optB88-vdW//r2SCAN+rVV10 run on Si0.5Ge0.5(100)(2×1) at 1 ML Cl coverage (one Cl on each dimer atom), reaction Ge2H6 → GeH2(GeH3)* + H*, 1.22 nm² supercell (remark: not checked against measurements; one random arrangement of the alloy) finished: energy change of reaction from isolated reactants to adsorbed products = 0.10 eV
RPBE//rev-vdW-DF2 run on CHCHCC* on Si-terminated CoSi2(111) (remark: the same calculation in rev-vdW-DF2 missed its lab check) finished: E_f (vs. CH4(g), H2(g)) = 7.14 eV
DFT (r2SCAN) run on monoclinic Ga2O3, interstitial helium (He_i) diffusion, path: the lowest for long-range travel along one line, charge 0 (remark: not checked against measurements) finished: ΔP_min, lowest principal value of the transition-state elastic dipole tensor less the orientational average of the ground-state one (P > 0 for expansion) = -1.7 eV, middle eigenvalue of ΔP = P_saddle − ⟨P_ground state⟩, with ⟨ ⟩ the average over orientations (positive for lattice expansion) = 0.8 eV, largest principal value of the saddle-point elastic dipole tensor relative to the orientationally averaged ground-state dipole tensor (positive for lattice expansion) = 7.8 eV
B2GP-PLYP-D3(BJ)//ωB97X-D3(BJ) run on dissociative electron attachment to gas-phase NbF yielding F⁻ and Nb (remark: not checked against measurements) finished: 0 K thermochemical limit for the reaction = 2.54 eV
DFT (r2SCAN) run on amorphous InGaZnO4 of low density (5.53 g/cm³), O atom (bonded to 2 In, 1 Ga and 1 Zn; 3.62 Å from the defect) at interstitial H (charge +1; as a hydroxyl; nearest metals Zn at 2.5 Å, Ga at 2.7 Å, In at 2.8 Å, Zn at 2.9 Å and Zn at 3.0 Å) (remark: such values missed their lab check; a learned potential made the glass) finished: ¹⁷O quadrupolar coupling constant C_Q = 3.44 MHz, quadrupole asymmetry parameter η = 0.46
rev-vdW-DF2 run on Si(100)-(2×1):H,NH2 (one of each per dimer, NH2 at the same end of every dimer in a row), band of the symmetric Si-C stretch of CH3 bonded to Si (mixed with the bend of NH bonded to two Si; one mode per cell) at the reacting site after the step N-H* + SiMe3(NMe2) → N-SiMe3* + HNMe2, cell area 1.2 nm² (remark: not checked against measurements; the product may have lower forms) finished: infrared intensity per cell for polarization perpendicular to the surface = 0.2 km/mol
DFT (PBEsol) run on polar orthorhombic (Pca21) Hf0.5Zr0.5O2 with Ti on 6.25% of the cation sites, clamped to the polar phase's (111) plane at +2% biaxial strain, in its own lowest orientation, one quasi-random Hf15Zr15Ti2O64 cell (remark: not checked against measurements) finished: total energy relative to the ferroelectric orthorhombic (Pca2_1) film = 0.0 meV per formula unit
r2SCAN ΔSCF on r2SCAN+rVV10 geometries run on TiN(111) with a complete O monolayer at the would-be N positions and 1/3 ML of H bound to O, F atom (in C4HF5, which has no bond to the surface; bonded to C; F-C 1.32 Å; one of 4 alike) of reacted hexafluorobutadiene (split into C4HF5 (with H from the slab, with no bond to the surface) and HF (with H from the slab, with no bond to the surface)), at a coverage of 1.08/nm² (remark: its lab check passed, but had no case like this; an idealized termination; other products may be lower) finished: binding energy of the F 1s photoemission line (zero at the Fermi level, calibrated using one measured line) = 687.65 eV
RPBE run on the Σ89 (850)[001] symmetric tilt grain boundary in fcc Cu (remark: not checked against measurements) finished: work of separation into two free surfaces = 2.05 J/m2
B2GP-PLYP-D3(BJ)//ωB97X-D3(BJ) run on gas-phase dissociative ionization e⁻ + c-Si5H10 → H9Si5⁺ (SMILES [SiH]1[SiH2][SiH2][SiH2][SiH2]1) + H + 2 e⁻, parent molecule: cyclopentasilane (remark: not checked against measurements) finished: 0 K thermochemical limit for the reaction = 10.26 eV
optB88-vdW//rev-vdW-DF2 run on *Al(CH3)2BrCl + *TiBr3 → *Ti(CH3)Br3 + *Al(CH3)BrCl on Al-terminated Al3Ti(110) (remark: the same calculation in rev-vdW-DF2 missed its lab check; the program warned about an electronic state; the saddle is only one stage's, and another may be higher; DFT didn't follow the whole path) finished: ETS − EIS, with the reactants adsorbed separately as the initial state = 0.90 eV
hybrid DFT (HSE06) run on W adatom on a freestanding WSi2N4 monolayer finished: lowest-energy charge state for a mid-gap Fermi level = 0.00 e, highest stable charge state = 1 e, most negative thermodynamically stable charge = -1 e